DFT results

r2SCAN+rVV10 predicts that the ligand transfer F* + B(OCH3)3 → OCH3* + BF(OCH3)2, which hands OCH3 to a top Zn atom (originally bonded to 4 F and 1 O) on fluorinated (10-10)-oriented wurtzite ZnO, fluorine areal density 11.9×10¹⁴ cm⁻² (1.34 nm² surface cell) (remark: the surface is metastable, as it has a lower form) has a Bader charge of the reacting F atom in the activated complex of -0.86 e, a Bader charge of the reacting B atom in the activated complex of 2.44 e and a Bader charge of the reacting O atom in the activated complex of -1.19 e.